Computed values

the reaction IrCl(CO)2* → IrCl(CO)* + CO* on Al/Ir-terminated IrAl(110) was studied in RPBE//rev-vdW-DF2 (remark: the barrier may be too low, as DFT didn't follow the whole path), where its intrinsic activation energy of the surface step, from the adsorbed reactant equals 0.11 eV. Within rev-vdW-DF2, SiF$_3$CH$_3$(ads) → CH$_3$(ads) + SiF$_3$(ads) on RhSi(011) with Si termination, MnP structure type, axes b < a < c (remark: this method missed its lab check) is found to have an intrinsic activation energy of the surface step, from the adsorbed reactant of 1.55 eV and a TS energy vs. gas-phase reactant of 1.23 eV. the reaction Al(CH3CH(CH2)CH3)(CH3CH(CH3)O)* → Al(CH3CH(CH3)O)* + CH3CH(CH2)CH3* on Al-terminated γ-TiAl(110) was studied in r2SCAN+rVV10//rev-vdW-DF2 (remark: the same calculation in rev-vdW-DF2 missed its lab check; the slab's lower magnetic state isn't used), where its intrinsic activation energy of the surface step, from the adsorbed reactant equals 1.01 eV. H atom transfer from adsorbed HN(CH$_3$)$_2$ to the Si-terminated CoSi$_2$(111) surface, leaving CH$_3$NHCH$_2$* was studied in optB88-vdW//rev-vdW-DF2 (remark: the same calculation in rev-vdW-DF2 missed its lab check), where its intrinsic activation energy of the surface step, from the adsorbed reactant equals 1.40 eV and its TS energy vs. gas-phase reactant equals 0.14 eV. CH$_3$CCHCCH$_2$(ads) → CH$_3$CCHCCH(ads) + H(ads) on CoSi(100) with mixed Co/Si termination was studied in rev-vdW-DF2 (remark: this method missed its lab check), where its intrinsic activation energy of the surface step, from the adsorbed reactant equals 0.29 eV. the MoSi$_2$(10$\bar{1}$1) surface reaction CH$_2$NH* → CH$_2$N* + H* (hexagonal crystal structure, Si-terminated slab) was studied in rev-vdW-DF2 (remark: this method missed its lab check), where its intrinsic activation energy of the surface step, from the adsorbed reactant equals 1.26 eV and its TS energy vs. gas-phase reactant equals -0.87 eV. the dissociation of adsorbed AlH(Me-amd) into adsorbed AlH and adsorbed Me-amd on Al/Rh-terminated RhAl(110) (Me-amd: N,N'-dimethylacetamidinate) was studied in optB88-vdW//rev-vdW-DF2 (remark: the same calculation in rev-vdW-DF2 missed its lab check; a much lower path may exist; DFT didn't follow the whole path), where its intrinsic activation energy of the surface step, from the adsorbed reactant equals 2.02 eV. CH$_2$NH(ads) → CH$_2$(ads) + NH(ads) on TaSi$_2$(10$\bar{1}$2) with Si termination was studied in r2SCAN+rVV10//rev-vdW-DF2 (remark: the same calculation in rev-vdW-DF2 missed its lab check; the surface itself rearranges), where its intrinsic activation energy of the surface step, from the adsorbed reactant equals 1.04 eV and its TS energy vs. gas-phase reactant equals -1.19 eV. Within RPBE//rev-vdW-DF2, the reaction Ir(MeCp)(chd)* → Ir(chd)* + (MeCp)* on Ir(111) precovered with 5.0 O per nm² (1.61 nm² cell, chd: 1,3-cyclohexadiene) (remark: the barrier may be too high, as the path starts above the reactants' lowest state; DFT didn't follow the whole path; the reactant is unbound in this method, so this means little) is found to have an intrinsic activation energy of the surface step, from the adsorbed reactant of 1.06 eV. the reaction Hf(N(CH3)2)2N* → Hf(N(CH3)2)N* + N(CH3)2* on Hf/N-terminated HfN(100) was studied in optB88-vdW//rev-vdW-DF2 (remark: the same calculation in rev-vdW-DF2 missed its lab check; the saddle has no imaginary mode on a rigid slab; the program warned about an electronic state), where its intrinsic activation energy of the surface step, from the adsorbed reactant equals 1.39 eV. the reaction CHCH2CHC* → CCH2CHC* + H* on Rh(211) was studied in optB88-vdW//rev-vdW-DF2 (remark: the same calculation in rev-vdW-DF2 missed its lab check), where its intrinsic activation energy of the surface step, from the adsorbed reactant equals 0.58 eV. Cl atom transfer from adsorbed Al(C$_2$H$_5$)$_3$Cl to the Al-terminated Al$_3$Ti(110) surface, leaving Al(C$_2$H$_5$)$_3$* was studied in optB88-vdW//rev-vdW-DF2 (remark: the same calculation in rev-vdW-DF2 missed its lab check; only an estimate, as no saddle converged; a reactant or product has no intact minimum; further bonds break past the saddle), where its intrinsic activation energy of the surface step, from the adsorbed reactant equals 0.41 eV. SiH* + * → H* + Si* on Ru(10$\bar{1}$5), with * a surface site was studied in optB88-vdW//rev-vdW-DF2 (remark: the same calculation in rev-vdW-DF2 missed its lab check), where its intrinsic activation energy of the surface step, from the adsorbed reactant equals 0.02 eV. Within r2SCAN+rVV10//rev-vdW-DF2, the reaction CH3I* → CH3* + I* on Si-terminated NbSi2(10-12) (remark: the same calculation in rev-vdW-DF2 missed its lab check) is found to have an intrinsic activation energy of the surface step, from the adsorbed reactant of 0.76 eV and a TS energy vs. gas-phase reactant of 0.03 eV. CH$_3$CCH$_3$* → CH$_3$CCH$_2$* + H* on W(110) was studied in optB88-vdW//rev-vdW-DF2 (remark: the same calculation in rev-vdW-DF2 missed its lab check), where its intrinsic activation energy of the surface step, from the adsorbed reactant equals 0.05 eV. SiCl$_2$F* dissociation to SiCl$_2$* + F* over the Ru/Si-terminated CsCl-type RuSi(110) slab was studied in RPBE//rev-vdW-DF2, where its intrinsic activation energy of the surface step, from the adsorbed reactant equals 1.11 eV. the reaction Ti(N(CH3)2)(NH2)(Cp)* → Ti(N(CH3)2)Cp(NH)* + H* on N/Ti-terminated TiN(100) was studied in r2SCAN+rVV10//rev-vdW-DF2 (remark: the same calculation in rev-vdW-DF2 missed its lab check), where its intrinsic activation energy of the surface step, from the adsorbed reactant equals 0.97 eV. Within rev-vdW-DF2, H atom transfer from adsorbed COOH to the Si-terminated Mo$_5$Si$_3$(110) surface, leaving CO$_2$* (remark: this method missed its lab check) is found to have an intrinsic activation energy of the surface step, from the adsorbed reactant of 0.88 eV. F atom transfer from adsorbed SiH$_3$F to the Si-terminated Mo$_3$Si(110) surface, leaving SiH$_3$* was studied in RPBE//rev-vdW-DF2, where its intrinsic activation energy of the surface step, from the adsorbed reactant equals 0.58 eV and its TS energy vs. gas-phase reactant equals -0.41 eV. Within optB88-vdW//rev-vdW-DF2, AlHBr$_2$(ads) → AlHBr(ads) + Br(ads) on Al$_3$Sc(111) with mixed Al/Sc termination (remark: the same calculation in rev-vdW-DF2 missed its lab check; the saddle has no imaginary mode on a rigid slab; the saddle is mainly another motion than the bond's breaking) is found to have an intrinsic activation energy of the surface step, from the adsorbed reactant of 0.08 eV and a TS energy vs. gas-phase reactant of -1.85 eV. Within r2SCAN+rVV10//rev-vdW-DF2, the reaction SiFCH3* → CH3* + SiF* on Si-terminated NiSi2(111) (remark: the same calculation in rev-vdW-DF2 missed its lab check) is found to have an intrinsic activation energy of the surface step, from the adsorbed reactant of 1.23 eV. the C$_2$H$_5$* fragmentation step giving CH$_3$* + CH$_2$* on an Ni(111) slab was studied in rev-vdW-DF2 (remark: this method missed its lab check), where its intrinsic activation energy of the surface step, from the adsorbed reactant equals 0.95 eV. CH$_2$CCC(a) → CH$_2$C(a) + C2(a), NiSi(111), Ni/Si termination was studied in RPBE//rev-vdW-DF2 (remark: the surface itself rearranges; the barrier may be far too high, as the path may not begin at the reactant's lowest pose), where its intrinsic activation energy of the surface step, from the adsorbed reactant equals 1.79 eV. Within r2SCAN+rVV10//rev-vdW-DF2, the reaction Ni(CH2CHCH)(Cp)* → Ni(Cp)* + CH2CHCH* on Ni-terminated δ-Ni2Si(100) (axes b < a < c) (remark: the same calculation in rev-vdW-DF2 missed its lab check) is found to have an intrinsic activation energy of the surface step, from the adsorbed reactant of 0.40 eV. the Al(CH$_3$)I* fragmentation step giving AlI* + CH$_3$* on an Mo(111) slab was studied in r2SCAN+rVV10//rev-vdW-DF2 (remark: the same calculation in rev-vdW-DF2 missed its lab check), where its intrinsic activation energy of the surface step, from the adsorbed reactant equals 0.45 eV. Within RPBE//rev-vdW-DF2, CH$_3$N(CH)CH$_3$* → CH$_3$N(CH)CH$_2$* + H* on Cu(111) is found to have an intrinsic activation energy of the surface step, from the adsorbed reactant of 1.26 eV. Within rev-vdW-DF2, SiClF$_3$* dissociation into SiF$_3$* and Cl* on the Si-terminated C49-TiSi$_2$(021) surface (a < c < b) (remark: this method missed its lab check; the saddle is mainly another motion than the bond's breaking) is found to have an intrinsic activation energy of the surface step, from the adsorbed reactant of 0.39 eV and a TS energy vs. gas-phase reactant of 0.15 eV. Pt(CH$_2$)(CH$_3$)* → Pt(CH$_3$)* + CH$_2$* on Si-terminated PtSi(011) (lattice parameters b < a < c) was studied in optB88-vdW//rev-vdW-DF2 (remark: the same calculation in rev-vdW-DF2 missed its lab check), where its intrinsic activation energy of the surface step, from the adsorbed reactant equals 0.46 eV. Within optB88-vdW//rev-vdW-DF2, the reaction Ru(acac)3* → Ru(CH3C(O)CC(CH3)O)(acac)2* + H* on Al-terminated RuAl(100) (acac: acetylacetonate) (remark: the same calculation in rev-vdW-DF2 missed its lab check; a much lower path may exist) is found to have an intrinsic activation energy of the surface step, from the adsorbed reactant of 2.04 eV and a TS energy vs. gas-phase reactant of -1.81 eV. Within optB88-vdW//rev-vdW-DF2, the elementary step CH$_2$CNH* → CH$_2$CN* + H* on the Si-terminated (011) surface of IrSi (axes b < a < c) (remark: the same calculation in rev-vdW-DF2 missed its lab check) is found to have an intrinsic activation energy of the surface step, from the adsorbed reactant of 1.59 eV and a TS energy vs. gas-phase reactant of -0.78 eV. Within r2SCAN+rVV10//rev-vdW-DF2, the reaction Si2Cl6* → 2 SiCl3* on Si-terminated TiSi(210) (axes b < c < a) (remark: the same calculation in rev-vdW-DF2 missed its lab check; DFT didn't follow the whole path) is found to have an intrinsic activation energy of the surface step, from the adsorbed reactant of 0.68 eV and a TS energy vs. gas-phase reactant of -0.30 eV. the SiH$_2$(CH$_3$)$_2$* fragmentation step giving SiH$_2$CH$_3$* + CH$_3$* on an Co(0001) slab was studied in optB88-vdW//rev-vdW-DF2 (remark: the same calculation in rev-vdW-DF2 missed its lab check; the path may rise further; it probably has a faster way to split; only an estimate, as no saddle converged; further bonds break past the saddle), where its intrinsic activation energy of the surface step, from the adsorbed reactant equals 0.08 eV and its TS energy vs. gas-phase reactant equals -0.31 eV.